Task: estimate the r2SCAN with semicore states result for an O atom (bonded to 1 In, 1 Ga and 1 Zn at 1.86 to 2.14 Å) in a-InGaZnO (In:Ga:Zn = 1:2:1) (defect-free quenched configuration #5) (remark: such values missed their lab check; a learned potential made the glass).
Answer: electric quadrupole coupling constant C_Q of the O-17 nucleus 2.69 MHz

Task: estimate the HSE06 on r2SCAN geometries result for an O atom (bonded to 3 Ga; 3.66 Å from the defect) at an O vacancy holding two H (charge +2; as one H on metal and a hydroxyl; the missing O was bonded to 2 Ga and 2 Zn; nearest metals Ga at 1.7 Å, Ga at 2.3 Å, Zn at 2.4 Å, Zn at 2.5 Å and Ga at 3.5 Å) in amorphous gallium-zinc oxide (2:1 Ga:Zn) (remark: such values missed their lab check; a learned potential made the glass).
Answer: electric quadrupole coupling constant C_Q of the O-17 nucleus 6.01 MHz

Q: What does LAK on r2SCAN geometries give for an O atom (bonded to 2 Ga and 1 Zn at 1.84 to 1.99 Å) (the lower in coupling of 2 such) in amorphous gallium-zinc oxide (1:1 Ga:Zn) (defect-free quenched configuration #6) (remark: such values missed their lab check; a learned potential made the glass)?
A: The electric quadrupole coupling constant C_Q of the O-17 nucleus is 4.71 MHz.

Task: estimate the HSE06 on r2SCAN geometries result for an O atom (bonded to 1 In and 2 Ga; 2.42 Å from the defect) at an O vacancy (charge +2; the missing O was bonded to 3 In and 1 Ga; nearest metals In at 1.9 Å, In at 2.2 Å, Ga at 2.4 Å, In at 2.6 Å and In at 3.3 Å) in amorphous indium-gallium oxide (3:1 In:Ga) (remark: such values missed their lab check; a learned potential made the glass).
Answer: electric quadrupole coupling constant C_Q of the O-17 nucleus 3.71 MHz